## zinc blende AlN with Li on 16.7% of the cation sites and Ta on 16.7% of the cation sites, stress-free, one quasi-random Al32Li8Ta8N48 cell
r2SCAN+rVV10 results
remark: not checked against measurements
cell length a: 4.469 Å

## layered hexagonal GaN co-doped with 8.33 cat% Li and 8.33 cat% Ta, held flat, cell and ions relaxed to zero stress, single Ga40Li4Ta4N48 SQS cell
DFT (LDA) results
remark: not checked against measurements
cell length a: 3.309 Å
c: 4.623 Å

## cubic (zinc blende) AlN with 6.25 cation% substitutional Ca and compensating N vacancies (2.08% of N sites), cell and ions relaxed to zero stress, single Al45Ca3N47 SQS cell
DFT (LDA) results
remark: not checked against measurements
cell length a: 4.389 Å

## B3-type ZnO:Y with cation-site occupancies of 8.33% Y and 4.17% compensating vacancies, cell and ions relaxed to zero stress, single Zn42Y4O48 SQS cell
DFT (LDA) results
remark: not checked against measurements
cell length a: 4.494 Å

## layered hexagonal GaN co-doped with 16.7 cat% Zn and 16.7 cat% Hf, held flat, epitaxially strained to the (0001) plane of the wurtzite phase at -2% biaxial strain, single Ga32Zn8Hf8N48 SQS
DFT (LDA) results
remark: not checked against measurements
cell length a: 3.165 Å
c: 5.221 Å

## layered hexagonal AlN co-doped with 12.5 cat% Sr and 12.5 cat% Sn, held flat, cell and ions relaxed to zero stress, single Al36Sr6Sn6N48 SQS cell
DFT-PBEsol results
remark: not checked against measurements
cell length a: 3.512 Å
c: 4.312 Å

## rock salt-type ZnO:Li,Sc (4.17% Li, 4.17% Sc, relative to all cations), cell and ions relaxed to zero stress, single Zn44Li2Sc2O48 SQS cell
DFT (LDA) results
remark: not checked against measurements
cell length a: 4.216 Å

## polar orthorhombic (Pca21) Hf0.5Zr0.5O2 with Sc on 12.5% of the cation sites and Mo on 6.25% of the cation sites, stress-free, one quasi-random Hf13Zr13Sc4Mo2O64 cell
DFT (LDA) results
remark: not checked against measurements
cell length a: 5.191 Å
cell parameter b: 4.978 Å
c: 5.001 Å

## anatase TiO2/HfO2 (100) superlattice, 2 and 2 cation planes in turn, stress-free, space group Pmna, the ideal anatase cell's axes
r2SCAN+rVV10 results
remark: not checked against measurements; functionals give different space groups
a-axis length: 3.852 Å
unit-cell edge length b: 3.922 Å
lattice constant c: 10.081 Å
volume per f.u.: 38.07 Å³

## layered hexagonal (held flat) GaN with In on 8.33% of the cation sites, clamped to the wurtzite phase's (0001) plane at -3% biaxial strain, one quasi-random Ga44In4N48 cell
DFT-PBEsol results
remark: not checked against measurements
cell length a: 3.115 Å
c: 5.928 Å

## cubic zinc-blende AlN with 12.5% of the cations substituted by Mg and 4.17% by W, cell and ions relaxed to zero stress, single Al40Mg6W2N48 SQS cell
DFT (LDA) results
remark: not checked against measurements
cell length a: 4.400 Å

## Ta4N3 [I4/mmm, tetragonal]
DFT-r2SCAN results
cell length a: 4.386 Å
lattice constant c: 8.591 Å

## HfO2:Ho (Pca2₁, 18.8% cation-site substitution, 4.69% of O sites vacant for charge balance), cell and ions relaxed to zero stress, single Hf26Ho6O61 SQS cell
DFT-PBEsol results
remark: not checked against measurements; the polar phase is strongly distorted
cell length a: 5.201 Å
cell parameter b: 5.092 Å
c: 5.116 Å

## o-Hf0.5Zr0.5O2 (Pca2_1) anion-codoped with N (3.12% of the anion sites) and F (3.12% of the anion sites), cell and ions relaxed to zero stress, single Hf16Zr16O60N2F2 SQS cell
DFT (LDA) results
remark: not checked against measurements
cell length a: 5.197 Å
cell parameter b: 5.004 Å
c: 5.030 Å

## rock salt-type AlN:Ga,Gd (4.17% Ga, 4.17% Gd, relative to all cations), cell and ions relaxed to zero stress, single Al44Ga2Gd2N48 SQS cell
DFT-r2SCAN results
remark: not checked against measurements
cell length a: 4.106 Å

## polar orthorhombic (Pca21) Hf0.5Zr0.5O2 with Ge on 3.12% of the cation sites and Ce on 3.12% of the cation sites, stress-free, one quasi-random Hf15Zr15GeCeO64 cell
DFT-HSE06 results
remark: not checked against measurements
cell length a: 5.278 Å
cell parameter b: 5.047 Å
c: 5.079 Å

## cubic zinc-blende Al0.75Sc0.25N with 4.17% of the cations substituted by Zn and 4.17% by Hf, cell and ions relaxed to zero stress, single Al32Sc12Hf2Zn2N48 SQS cell
DFT-r2SCAN results
remark: not checked against measurements
cell length a: 4.528 Å

## perovskite-phase SrZrO3 with 1 tungsten substituted for zirconium and 1 strontium vacancy for every 8 formula units, lowest-energy config. found, stress = 0, SG P1, pseudocubic a ≤ b ≤ c
r2SCAN+rVV10 results
remark: not checked against measurements
a-axis length: 4.067 Å
unit-cell edge length b: 4.071 Å
lattice constant c: 4.091 Å
volume per f.u.: 67.72 Å³
mean metal–anion–metal bridging angle between octahedra: 158.8 degrees
maximum deviation from 90° of the angles between lattice vectors: 0.3 degrees

## B3-type ZnO:Sn with cation-site occupancies of 4.17% Sn and 4.17% compensating vacancies, cell and ions relaxed to zero stress, single Zn44Sn2O48 SQS cell
DFT-r2SCAN results
remark: not checked against measurements
cell length a: 4.569 Å

## polar orthorhombic Hf0.5Zr0.5O2 (space group Pca2_1) with 3.12% of the cations replaced by Sr and 6.25% by Ta, cell and ions relaxed to zero stress, single Zr15Hf14Ta2SrO64 SQS cell
DFT-HSE06 results
remark: not checked against measurements
cell length a: 5.267 Å
cell parameter b: 5.052 Å
c: 5.083 Å

## cubic zinc-blende AlN with 4.17% of the cations substituted by Ca and 4.17% by Sn, cell and ions relaxed to zero stress, single Al44Ca2Sn2N48 SQS cell
DFT-r2SCAN results
remark: not checked against measurements
cell length a: 4.429 Å

## N-doped Pca2₁ Hf0.5Zr0.5O2 with N substituting on 3.12% of the anion sublattice and compensating O vacancies on 1.56% of O sites, (111) epitaxial film, 0% biaxial strain, alloy modeled by one Hf16Zr16O61N2 SQS
DFT-PBEsol results
remark: not checked against measurements
cell length a: 5.247 Å
cell parameter b: 5.037 Å
c: 5.073 Å

## B3-type Zn0.67Mg0.33O:Al with cation-site occupancies of 4.17% Al and 2.08% compensating vacancies, cell and ions relaxed to zero stress, single Zn29Mg16Al2O48 SQS cell
r2SCAN+rVV10 results
remark: not checked against measurements
cell length a: 4.534 Å

## wurtzite-type ZnO with calcium substituted on 25% of the cation sites, (0001) epitaxial film, +3% biaxial strain, alloy modeled by one Zn36Ca12O48 SQS
DFT (LDA) results
remark: not checked against measurements
cell length a: 3.423 Å
c: 4.932 Å